Computed values

With r2SCAN, we obtain for Au2Pb (space group Fd-3m) a ρ of 15.35 g cm⁻³, a decomposition energy ΔEd (compound minus competing phases) of 14 meV per atom, a cohesive energy (E_coh) of 3.28 eV per atom and a total DOS at the Fermi energy of 0.18 per eV per atom. Calculations on SrBe₂N₂ (space group I4/mcm) with r²SCAN+rVV10 yield a ρ of 3.78 g cm⁻³, a decomposition energy ΔEd (compound minus competing phases) of -121 meV per atom and a cohesive energy (E_coh) of 5.13 eV per atom. Calculations on CsMgI₃ (cesium magnesium iodide) (space group P6₃/mmc) with r²SCAN+rVV10 yield a ρ of 4.46 g cm⁻³, a decomposition energy ΔEd (compound minus competing phases) of -22 meV per atom and a cohesive energy (E_coh) of 2.87 eV per atom. Calculations on Mn2ReO6 (space group P42/mnm) with r2SCAN yield a ρ of 6.95 g cm⁻³, a decomposition energy ΔEd (compound minus competing phases) of 33 meV per atom, a cohesive energy (E_coh) of 5.36 eV per atom and a total DOS at the Fermi energy of 0.18 per eV per atom.